First-principles data

At the PW91 level, B2 NiGa [Pm-3m] shows an average DOS within approximately ±0.2 eV of the Fermi level of 0.451 states/eV per atom and a Fermi velocity averaged over the Fermi surface of 6.773 10⁵ m/s. At the DFT (PBEsol) level, HfZr2TiSi4 [Pm] (+2.4% biaxial strain in the (100) plane) shows an average DOS within approximately ±0.2 eV of the Fermi level of 0.272 states/eV per atom, a strain energy per atom of 17.51 meV atom⁻¹ and a mean in-plane stress σ∥ (positive = tensile) of 7.040 GPa. At the DFT-LDA level, the molybdenum vanadium sulfide MoVS4 [P-6m2] (under biaxial strain of +1% in the (0001) plane) shows an average DOS within approximately ±0.2 eV of the Fermi level of 0.481 states/eV per atom, a spin polarization ratio near the Fermi energy of -20.48 % and a largest on-site spin moment of 0.356 Bohr magnetons. At the DFT (PBE) level, the hafnium tungsten titanium carbide HfWTi2C4 [C2/m] (shear strain of +5.4% between the [100] and [010] directions) shows an average DOS within approximately ±0.2 eV of the Fermi level of 0.308 states/eV per atom, a strain energy per atom of 21.78 meV atom⁻¹ and a σ_shear of 11.99 GPa. According to rSCAN, PdNi5Sn2 intermetallic [Pmm2] has an average DOS within approximately ±0.2 eV of the Fermi level of 0.612 states/eV per atom. At the DFT (r2SCAN) level, Hg4SnSeTe4 [R3m] (with the lattice vectors of Pb4SnSeTe4) (remark: doubtful) shows an average DOS within approximately ±0.2 eV of the Fermi level of 0.350 states/eV per atom. According to DFT (PBE), the manganese lanthanum yttrium oxide MnLaYO4 [I4mm] has an average DOS within approximately ±0.2 eV of the Fermi level of 0.359 states/eV per atom, a spin polarization ratio near the Fermi energy of -63.50 % and a largest on-site spin moment of 3.232 Bohr magnetons. According to PBE+D3(BJ), Zr2S3Te [P3m1] has an average DOS within approximately ±0.2 eV of the Fermi level of 0.501 states/eV per atom.